First-principles data

r²SCAN+D3(BJ) predicts that V2MoSe6 (space group P-1) (C2/m order) has a unit cell dimension a of 3.315 angstrom, a lattice constant b of 7.428 angstrom, a unit-cell edge length c of 8.094 angstrom, a ρ of 6.143 g/cm3 and a ⟨d_NN⟩ of 2.428 angstrom. r²SCAN gives Cd3Zn2Se4Te (space group R3m) a unit cell dimension a of 4.250 angstrom, a unit-cell edge length c of 52.79 angstrom, a ρ of 5.499 g/cm3 and a ⟨d_NN⟩ of 2.581 angstrom.